compound  space group  case  functional  remark  result
Bi5Sb7  Cm  neutral antisite Sb on the Bi sublattice (site 1 of 3), supercell of 36 atoms, under bismuth-rich conditions  DFT (LDA)  -  defect formation enthalpy ΔH_f 0.00 eV
K3InBr4 (100)  I4/mmm  thickness t = 13.1 Å  r2SCAN+D3(BJ)-ATM  -  electron affinity χ 1.51 eV
ScTiCu4Al2  P4/mmm  neutral vacancy on the Cu sublattice, 32-site supercell, all Δμ = 0 relative to the elemental phases  DFT (r2SCAN)  -  defect formation enthalpy ΔH_f 0.89 eV
W2Ga2Al7  -  thin (010)-oriented layer, approximately 12 Å thick, indexed in the ordered unit cell, with Cd on the outermost Ga sites  LDA (VWN)  -  mean density of states in a window of roughly ±0.2 eV centred on E_F 0.506 states/eV per atom
FePSe  P2_1/c  neutral vacancy on the P sublattice, 48-site supercell, all Δμ = 0 relative to the elemental phases  TM  doubtful: it includes the strain energy of another functional's geometry  defect formation enthalpy ΔH_f -0.78 eV
CaAuGa  C2/m  -  HSEsol  -  calculated VBM–CBM gap 0.00 eV
Mn2Co3Al  Cmmm  (010) surface, 11.9 Å film  DFT (PBEsol)  -  mean distance to the closest neighbouring atom 2.414 angstrom; slab thickness between the outermost nuclei 9.871 angstrom; minimum distance between any two atoms 2.405 angstrom
CaSn2Te3 (10-10)  P-3m1  thickness t = 7.7 Å  hybrid DFT (HSE06)  -  calculated VBM–CBM gap 0.91 eV
Nb2CSSe  P3m1  -  r2SCAN+D3(BJ)  -  mean atomic volume 16.5 A^3/atom
Ba2SrPd4Bi3  C222  Sn substituting for Bi (5-fold site), 1 in 9  PET-OMAD-S (machine-learned potential)  -  substitution energy -0.33 eV
Cd5SSeTe3 (11-20)  R3m  thickness t = 6.7 Å  DFT (r2SCAN)  -  electron affinity χ 3.81 eV
YCo2Si2  I4/mmm  -  DFT (LDA)  -  mean density of states in a window of roughly ±0.4 eV centred on E_F 0.643 states/eV per atom
In5Ga3Se8  Pm  neutral vacancy on the Ga sublattice (site 1 of 3), 32-site supercell, all Δμ = 0 relative to the elemental phases  rVV10  -  defect formation enthalpy ΔH_f 2.21 eV
IrNi2InB  P2/m  -  optB88-vdW  -  mean density of states in a window of roughly ±0.4 eV centred on E_F 0.458 states/eV per atom
Ga5AlNP5  Pm  neutral vacancy on the Ga sublattice (site 5 of 5), 24-site supercell, all Δμ = 0 relative to the elemental phases  DFT (r2SCAN)  -  defect formation enthalpy ΔH_f 4.62 eV
Ni5GeS2  I4/mmm  O incorporated on the S sublattice, site fraction 1/8  r2SCAN+rVV10  doubtful: the cells may be in different spin or electronic states, so their differences needn't come from the stated change  change in average atomic volume -0.454 %